Simulation summary

KNb3O8 (Cmcm), Cl on O's site, site 8f at 0 0.43 0.56 by r2SCAN with HSE06 band edges (remark: further charges may be stable) → emission width at 300 K (hole capture at charge 0) 0.62 eV
hollandite-type KV4O8, (001) face, top layer KV4O8, then KV4O8 by r²SCAN → work function 4.43 eV
SrCa2P2 (#164), P self-interstitial by r2SCAN+rVV10 with HSE06 band edges (remark: further charges may be stable) → unpaired electrons (charge +3) 0.00, unpaired electrons (charge +2) 1, unpaired electrons (charge +1) 0.00, unpaired electrons (charge -1) 0.00, unpaired electrons (charge -2) 1, unpaired electrons (charge -3) 0.00
YbNi4Cd (#216), (100) face, top layer half a layer of Cd, then 2 Ni by r²SCAN → surface energy 1.80 J/m²
Sr3B6O11F2 (#4), O self-interstitial by HSE → transition level above valence band (+1/0) 1.20 eV, transition level below conduction band (+1/0) 6.04 eV, transition level above valence band (0/-1) 2.36 eV, transition level below conduction band (0/-1) 4.88 eV, transition level above valence band (-1/-2) 2.72 eV, transition level below conduction band (-1/-2) 4.53 eV
NaGaCr2O8 (C2/m), (110) surface, ending in half a plane of O over Cr, half a plane of O and 2 O, from the bulk band edges by r²SCAN → ionization potential 9.56 eV
AgI3O8 (Pnc2), interstitial H by HSE → transition level above valence band (+1/-1) 2.08 eV, transition level below conduction band (+1/-1) 1.65 eV
NiInGaF6 (#149), (0001) face, top layer half a layer of In, then 3 F, from the bulk band edges by r2SCAN+U → electron affinity 2.69 eV
NdRh2Si2 (#139), (103) face, top layer Rh, then Si by r²SCAN → outer atoms move out from slab middle (Rh) -0.27 Å
BaGaSnH (#156), Sn vacancy defect by r2SCAN with HSE06 band edges → transition level above valence band (+1/0) 0.06 eV, transition level below conduction band (+1/0) 0.76 eV, transition level above valence band (0/-1) 0.36 eV, transition level below conduction band (0/-1) 0.46 eV, transition level above valence band (-1/-2) 0.55 eV, transition level below conduction band (-1/-2) 0.27 eV
Mo2Ga2C (#194), dilute substitutional B on the C site by r²SCAN → heat of solution at saturation 0.33 eV, change of volume -1.7 Å³ per solute atom
delafossite CuAlO2 (#166), substitutional Mg on the Cu site, in the growth limit that most favours this defect by r2SCAN with HSE06 band edges → formation energy with Fermi level in mid gap 3.04 eV
SnGe2O6 (#15), (110) face, top layer O, then O and Sn, from the bulk band edges by r²SCAN → electron affinity 4.90 eV
Zr3CN2 (#164), (10-11) face, top layer half a layer of N, then Zr and C and, on the other side, top layer half a layer of N, then Zr and N by r²SCAN → mean surface energy 2.12 J/m², mean tensile surface stress averaged over directions 1.0 N/m
V6C5 (P3112), (10-10) surface, ending in V4C4 over 2 V by r²SCAN → work function 3.72 eV
ScGeTaO6 (#102), neutral Sc vacancy defect, at the Sc-rich extreme by r²SCAN → unrelaxed formation energy 15.66 eV, change of net moment 1 μB
Ba4YMn3O12 (#166), (01-12) face, top layer BaO, then Ba by r²SCAN → outer atoms move out from slab middle (Ba) -0.27 Å, outer atoms move out from slab middle (O) -0.13 Å
zinc-blende ZnTe, diffusion of interstitial H, q = -1 by RPA+ on HSE06's orbitals (remark: this method missed its lab check) → migration barrier (in all three dimensions) 1.02 eV
HgGa4P4Se (#160), antisite Se on the P sublattice, Wyck. 3a, frac. coords. 0 0 0.05 by r2SCAN with HSE06 band edges (remark: further charges may be stable) → transition level above valence band (+1/-1) 1.56 eV, transition level below conduction band (+1/-1) 0.07 eV
TiMnSi2 (Pbam), (010) surface, ending in half a plane of Mn over 2 Ti by r²SCAN → tensile surface stress averaged over directions 1.2 N/m
BiMoO4 (#63) by r²SCAN → states at Fermi level with spin-orbit coupling 0.20 per eV per atom
Ga2Se5 (#12), (20-1) face, top layer Se, then Se and Ga, from the bulk band edges by HSE → ionization potential 5.76 eV
IrTaO4 (#109) by r²SCAN → volume 11.3 Å³ per atom
Ba3MgTa2O9 (#164), substitutional Fe on the Mg site by r2SCAN with HSE06 band edges (remark: further charges may be stable) → unpaired electrons (charge +3) 3, unpaired electrons (charge +1) 5, unpaired electrons (charge 0) 4, unpaired electrons (charge -1) 3